Simulation summary

rhombohedral KClF6(11-20) (R-3), 3.7 Å slab by DFT (PBEsol) -> electron affinity (EA) 5.25 eV
chalcopyrite InGaSb2 by HSE06 hybrid DFT -> calculated direct band gap 0.462 eV [experiment: Ga0.5In0.5Sb (alloy, F-43m): band gap 0.43 eV]
trigonal LiTl2TiCl6(10-10) (P-3m1), 17.8 Å slab by DFT-LDA -> net magnetic moment μ 0.10 μ_B/atom
hexagonal CaGaSn (P63/mmc) by r2SCAN meta-GGA -> unit cell dimension a 4.469 Å, c 17.79 Å
cubic BaMoO3, Cr atom occupying a Mo lattice site, substitution level 1/8 by DFT (PBEsol) (remark: doubtful) -> energy of substitution -0.06 eV
cubic Cs2NaWF6 (Fm-3m), neutral vacancy on the Cs sublattice, periodic cell with 30 atoms by r2SCAN+D3(BJ) (remark: doubtful: the average over energy may be far from the value at the Fermi level itself, and can even change the other way) -> N(E) within ~0.4 eV of E_F 0.865 states/eV per atom
orthorhombic In2AlP3(010) (Cmc21), 10.5 Å slab by r2SCAN meta-GGA -> electron affinity (EA) 3.75 eV
monoclinic Y2RhSn(010) (P21/m), 3.9 Å slab by PET-MAD-S 1.6 (machine-learned potential) -> surface energy σ 1.15 J/m^2
trigonal CdHg2Zn5S8 (P3m1) by HSE06 hybrid DFT -> calculated maximum gap around the Fermi energy 1.401 eV, calculated E_gap (HOMO-LUMO) 1.401 eV
tetragonal Pt12PdIn3 (P4/mmm), neutral vacancy on the In sublattice (site 2 of 2), periodic cell with 32 atoms by r2SCAN meta-GGA -> mean outward NN displacement Δr around the defect -0.062 Å, largest atomic shift in the host crystal 0.109 Å
CuBiO2 (P-1), Ni substituting for Cu (site 2 of 2), 1 in 6 by DFT (PBEsol) (remark: doubtful: it relaxed to a cell whose proportions differ from the given one's by over 8%) -> energy of substitution 0.72 eV
hexagonal Ce6CoSn2 (P-62m) by AM05+SOC -> maximum magnitude of the site-projected orbital moment 0.080 μ_B
rhombohedral Co3Cu2(10-11) (R-3m), 8.5 Å slab by MACE-MPA-0 (machine-learned potential) -> surface energy σ 2.03 J/m^2
trigonal TaTiMoAl8Ni (P3m1) by HSE06 hybrid DFT (remark: doubtful: it includes the strain energy of another functional's geometry) -> E_mix (ref. Ta2MoAl8Ni and Ti2MoAl8Ni, both P3m1) -11.64 meV/atom
β-molybdenum diboride (R-3m), Zr atom occupying a Mo lattice site, substitution level 1/8 by OFR2 (remark: doubtful: it includes the strain energy of another functional's geometry) -> energy of substitution -0.62 eV
orthorhombic PdAg2(001) (Pnma), 18.1 Å slab by DFT (PBEsol) -> N(E) within ~0.2 eV of E_F 0.338 states/eV per atom
tetragonal MgPt2 (I41/amd), neutral Pt-on-Mg antisite defect, periodic cell with 24 atoms by r2SCAN meta-GGA -> mean outward NN displacement Δr around the defect -0.012 Å, largest atomic shift in the host crystal 0.079 Å
L10 VIr (P4/mmm), Ga atom occupying an Ir lattice site, with 25% gallium by r2SCAN meta-GGA -> unit cell dimension a 2.690 Å, c 3.769 Å, average distance from the dopant site to its 12 nearest neighbors 2.682 Å, per-atom volume change ΔV/V_0 -0.070 %
Ti2MoAl3 (Cmmm), (100) surface, 6.1 Å film by HSE06 hybrid DFT (remark: doubtful: it includes the strain energy of another functional's geometry) -> surface energy σ 1.85 J/m^2
cubic Mg6NiO8 (Fm-3m) by AK13 -> electron effective mass 1.51 m_e
TaRh6Pt5 (Cmmm) by MACE-MPA-0 (machine-learned potential) -> heat of formation -0.25 eV per atom
tetragonal La2Pt3AuAl4 (P-4m2), neutral vacancy on the Pt sublattice (5-fold site), periodic cell with 40 atoms by DFT (PBEsol) -> N(E) within ~0.4 eV of E_F 0.694 states/eV per atom
Rb3K2CuAsP (R3m) by HSE06 hybrid DFT -> G_VRH 8.69 GPa, isotropic Young's modulus in the Voigt–Reuss–Hill (VRH) scheme 22.56 GPa, E_mix (ref. Rb3K2CuP2 and Rb3K2CuAs2, both R-3m) 0.080 meV/atom, Voigt-Reuss-Hill Poisson ratio ν_VRH 0.299, polycrystalline longitudinal elastic wave velocity v_l 3.062 km s⁻¹, v_t (polycrystal) 1.640 km s⁻¹
tetragonal Zr4WZn3(110) (P4/mmm), 9.5 Å slab by r2SCAN meta-GGA -> surface energy σ 1.91 J/m^2
EuHfS3 (Pnma), (001) surface, 12.9 Å film by r2SCAN meta-GGA -> ionization potential (IP) 4.20 eV
orthorhombic Ca2MgSbBi(100) (Cmc21), 9.4 Å slab by N12-SX -> ionization potential (IP) 3.77 eV
HfPd2Ag (P4/mmm), (110) surface, 4.8 Å film by HSE12s -> N(E) within ~0.2 eV of E_F 0.368 states/eV per atom
B2 ZnZr, neutral vacancy on the Zr sublattice, Zr-rich environment, 32 atoms per supercell by MACE-MPA-0 (machine-learned potential) -> defect formation enthalpy ΔH_f 1.92 eV
tetragonal ZrGa2Al (I-4m2), neutral Zr-on-Al antisite defect, 36-atom cell, μ_i = μ_i(pure element) by HSE06 hybrid DFT (remark: doubtful: it includes the strain energy of another functional's geometry) -> defect formation enthalpy ΔH_f 1.10 eV
orthorhombic UMnO4 (Imma) by TASK -> maximum local spin moment 4.403 μ_B
orthorhombic MgZrCo(110) (Cmcm), 12.4 Å slab by r2SCAN meta-GGA -> N(E) within ~0.2 eV of E_F 0.751 states/eV per atom
monoclinic Sr2Y2Au2SeS5 (Pm) by HSE06 hybrid DFT -> E_mix (ref. SrYAuSe3 and SrYAuS3, both P21/m) 17.40 meV/atom